Calculated properties

| crystal | space group | case | method | density of states within about 0.2 eV of the Fermi level [states/eV per atom] | mean Fermi velocity [10⁵ m/s] |
|---|---|---|---|---|---|
| AlCu | P4/nmm | on the lattice of NiCu | optB88-vdW | 0.328 | 8.772 |